Simulation summary

Within r²SCAN+rVV10, platinum sesquisulfide (Pmmn, No. 59) is found to have an enthalpy of formation of -0.24 eV/atom.
Within r2SCAN, Heusler Ni2ZrGa (Fm-3m) is found to have an enthalpy of formation of -0.54 eV/atom.
spinel MnRh2O4 was studied in r²SCAN+U+rVV10, where its enthalpy of formation equals -1.30 eV/atom.
Cs2LiSbCl6 (Fm-3m, No. 225) was studied in r²SCAN+rVV10, where its enthalpy of formation equals -1.86 eV/atom.